First-principles data

At the HSE06 level, O_Se in free-standing monolayer InSe (remark: a lower bound, as the guest's own compounds aren't counted; not checked against measurements) shows a formation energy of the neutral defect under In-rich conditions, with μ_O referenced to O2 gas of -1.96 eV and a formation energy of the neutral defect under Se-rich conditions, with μ_O referenced to O2 gas of -0.67 eV.
At the rev-vdW-DF2 level, Cl_N in free-standing monolayer h-BN (remark: depends on the cell's size; not checked against measurements) shows a formation energy when neutral (from Cl2 gas and N2 gas) of 4.46 eV.
At the HSE06 level, vanadium incorporated in place of platinum in a single 1T-PtSe2 layer in vacuum (remark: a hybrid suits the metal reservoir poorly; a lower bound, as the guest's own compounds aren't counted; not checked against measurements) shows a neutral dopant formation energy in Pt-rich conditions with bcc V as the dopant reference of -0.73 eV and a neutral dopant formation energy in Se-rich conditions with bcc V as the dopant reference of -2.28 eV.
At the HSE06 level, substitutional Co on the W site in freestanding 2H-WSe2 monolayer (remark: a hybrid suits the metal reservoir poorly; a lower bound, as the guest's own compounds aren't counted; not checked against measurements) shows an E^f[D^0] at the W-rich limit, with hcp Co as the Co reservoir of 3.48 eV and an E^f[D^0] at the Se-rich limit, with hcp Co as the Co reservoir of 1.54 eV.
According to HSE06, Sb on Sn's site beside a vacancy of S in free-standing monolayer 1T-SnS2 (remark: a lower bound, as the guest's own compounds aren't counted; not checked against measurements) has a neutral-state formation energy at Sn-rich chemical potentials, with solid antimony as the Sb source of 1.70 eV and a neutral-state formation energy at S-rich chemical potentials, with solid antimony as the Sb source of 1.02 eV.
At the rev-vdW-DF2 level, SH on Se's site in free-standing monolayer 2H-MoSe2 (remark: not checked against measurements) shows a formation energy when neutral (from α-S, H2 gas and solid Se) of 0.90 eV.
At the r²SCAN+rVV10 level, free-standing 2H-MoS2 monolayer with O replacing one S atom and a neighbouring S atom missing from the same plane (remark: a lower bound, as the guest's own compounds aren't counted; not checked against measurements) shows a formation energy of the neutral defect under Mo-rich conditions, with μ_O referenced to O2 gas of -1.19 eV and a formation energy of the neutral defect under S-rich conditions, with μ_O referenced to O2 gas of 1.59 eV.
According to HSE06, S_Zr in free-standing monolayer 1T-ZrS2 (remark: not checked against measurements) has a formation energy when neutral (from α-S and hcp Zr) of 7.02 eV, a defect formation energy in the neutral charge state, Zr-rich limit of 9.66 eV and a defect formation energy in the neutral charge state, S-rich limit of 1.72 eV.
At the r²SCAN+rVV10 level, N on Se's site in free-standing monolayer 1T-HfSe2 (remark: depends on the cell's size; not checked against measurements) shows a formation energy of the neutral defect relative to gas-phase N2 and solid Se of 0.54 eV.
According to rev-vdW-DF2, a vacancy of Se in free-standing monolayer MoSSe (Janus 2H) (remark: not checked against measurements) has a ΔEf (q = 0, solid Se reference) of 2.37 eV.
According to HSE06, Cu_Pd in free-standing monolayer penta-PdSe2 (remark: a hybrid suits the metal reservoir poorly; a lower bound, as the guest's own compounds aren't counted; not checked against measurements) has a neutral defect formation energy (Se-rich, Cu from fcc Cu) of -0.11 eV and a neutral defect formation energy (Pd-rich, Cu from fcc Cu) of 1.19 eV.
According to rev-vdW-DF2, V replacing W in isolated single-layer 2H-WS2 (remark: not checked against measurements) has a charge-neutral formation energy with respect to bcc vanadium and bcc tungsten of 0.07 eV.